Simulation summary

SrLi₄Sb₂ [R3̄m] by GGA-PBEsol -> E_form -0.79 eV/atom
TaLa₂NaS₆ [P2₁/c] by AM05 (remark: doubtful: it includes the strain energy of another functional's geometry) -> E_form -1.64 eV/atom
Sr₄SSe₃ [P4/mmm] by SevenNet-l3i5 (machine-learned potential) -> E_form -2.08 eV/atom
Nb₄Ti₂N₃ [Cm] by LDA (remark: doubtful: it includes the strain energy of another functional's geometry) -> E_form -1.50 eV/atom
Sn₃AgSr₂ [Cm] by GGA-PBEsol -> E_form -0.54 eV/atom
Hg₄As₅P₃ [P1] by AM05 -> E_form 0.05 eV/atom
Mo₃TaSe₇Te [P3m1] by BEEF-vdW -> E_form -0.60 eV/atom
InNa₂SbI₆ [R3] by PET-OMAD-S (machine-learned potential) -> E_form -0.85 eV/atom
HfScIn [P4/nmm] by r2SCAN+SOC -> E_form -0.28 eV/atom
SrN (strontium mononitride) [C2/m] by r2SCAN+SOC -> E_form -0.65 eV/atom
Sc₂TeSeH₂ [P6̄m2] by r²SCAN -> E_form -1.24 eV/atom
Sr2CdSb2 [Cmc21] by GGA-PBEsol -> E_form -0.86 eV/atom